First-principles data

formula, system, theory, remark, result
fluorinated wurtzite ZnO(10-10) with 11.9 F per nm², "Cl atom (bonded to Hf; Cl-Hf 2.41 Å) of intact adsorbed HfCl4, coverage 0.75 per nm²", PBEsol ΔSCF on r2SCAN+rVV10 geometries, "its lab check passed, but had no case like this; the surface is metastable, as it has a lower form; at best metastable, as a reacted form is lower; a bond of the surface opens", BE(Cl 2p3/2) relative to E_vac of the surface prior to adsorption (single-line experimental calibration) 205.49 eV
hexagonal gallium(III) nitride, "P interstitial, neutral, 1 unpaired electron, 1e20 defects/cm³", PBEsol (partly with r2SCAN force constants) + T-matrix and Boltzmann transport, "the same calculation in r2SCAN missed its lab check; leaves out scattering by the defect's spin or reorientation; from a small supercell, whose images affect the defect strongly", mean phonon scattering rate at 1 THz due solely to defect-induced IFC changes 0.22 ns⁻¹; mean phonon scattering rate at 1.5 THz due solely to defect-induced IFC changes 1.3 ns⁻¹; mean phonon scattering rate at 2 THz due solely to defect-induced IFC changes 5.4 ns⁻¹; mean phonon scattering rate at 3 THz due solely to defect-induced IFC changes 64 ns⁻¹; mean phonon scattering rate at 4 THz due solely to defect-induced IFC changes 120 ns⁻¹; mean phonon scattering rate at 6 THz due solely to defect-induced IFC changes 79 ns⁻¹
amorphous HfO2 with 6.7 OH per nm², "band of the bend of OH bonded to two Hf (mixed with the antisymmetric Hf-O stretch of OH bonded to two Hf; the 5th highest in wavenumber of 5 such; one mode per cell) at the reacting site before the step O-HfCl3* + H2O → O-HfCl2(OH)* + HCl (earlier: HfCl4 binds at O-H and loses Cl as HCl), 1.2 nm² cell", DFT-PBEsol, "not checked against measurements; one small patch, and a learned potential made the glass; rough, from few k-points", in-plane infrared intensity Ix + Iy per cell 230 km/mol
the reaction Si2H6* → 2 SiH3* on Si-terminated CoSi2(111) precovered with 2.7 (Cp) per nm², 1.49 nm² cell, rev-vdW-DF2, "this method missed its lab check on clean surfaces' barriers; the barrier may be far too high, as the path may not begin at the reactant's lowest pose; the layer rearranges into a higher form than its reference, and a lower one may exist; the search may have missed a lower arrangement of the layer", transition-state energy relative to the adsorbed reactant 1.62 eV; reverse activation barrier from the separately adsorbed products 2.49 eV; transition-state energy referenced to the vapor-phase reactant 1.25 eV
"SiF3-Ge(SiH3)3 + HO2⁻ reaction in aqueous solution (Si–Ge bond oxidation, SiGe cluster model)", "3 further explicit waters, etchant at 1 mol/L, multistep oxidation", ωB97M-V/C-PCM//B3LYP-D4, this method missed its lab check; ωB97M-V's barriers for Ge and SiGe are far above those from measured etch rates, Gibbs free energy of activation ΔG‡ at 25 °C for the greatest climb from the reactants or any previously reached minimum 35.7 kJ/mol; log10 of the reaction rate per bond in 1/s from the Eyring equation at 25 °C with 1 M etchant 6.5
oxygen interstitial (O_i) in a-In-Ga-Zn-O with In:Ga:Zn = 10:1:1, "at a site where it rests at charge 0 as a peroxide ion, with O bonded to Ga at 1.86 Å, In at 2.40 Å, and O bonded to Zn at 2.19 Å, In at 2.20 Å, In at 2.22 Å", HSE06 (relaxed in HSE06), "a learned potential made the glass; not checked against measurements, and a related check on crystals missed; one site in one model; a lower form exists", trap depth Ec − Et (-/2-) 0.79 eV; trap level Et − Ev (0/2-) 1.38 eV; trap level Et − Ev (-/2-) 1.53 eV
amorphous In-Zn oxide (In:Zn = 1:5), "O atom (bonded to 2 In and 1 Zn at 1.95 to 2.06 Å), defect-free, quenched sample 3", DFT-r2SCAN, such values missed their lab check; a learned potential made the glass, ¹⁷O quadrupolar coupling constant C_Q 5.36 MHz; EFG tensor asymmetry 0.71
"HfO2:(Y,V) in the polar Pca2₁ phase, on 9.38% and 9.38% of cation sites respectively", "stress-free, one quasi-random Hf26Y3V3O64 cell, single domain, axis 1 the long one and 3 along the polarization as counted from fluorite", DFT-HSE06, not checked against measurements; the polar phase is strongly distorted, elastic stiffness coefficient c11 (Voigt notation) 179 GPa; elastic stiffness coefficient c22 (Voigt notation) 334 GPa; elastic stiffness coefficient c33 (Voigt notation) 345 GPa; elastic stiffness coefficient c23 (Voigt notation) 114 GPa; elastic stiffness coefficient c13 (Voigt notation) 39 GPa; elastic stiffness coefficient c12 (Voigt notation) 68 GPa